Computed values

In experiments on CdF2 (Fm-3m), a = 5.39 Å (cF12). When fluorite CdF2 (space group Fm-3m) is calculated with DFT-PBE, the cell parameter a is 5.479 Å.

In the lab, Lu5Ge3 (P63/mcm) shows a = 8.24, c = 6.17 Å (hexagonal). When hexagonal Lu5Ge3 (space group P63/mcm) is calculated with DFT-HSE06, the cell parameter a is 8.296 Å and the c is 6.234 Å.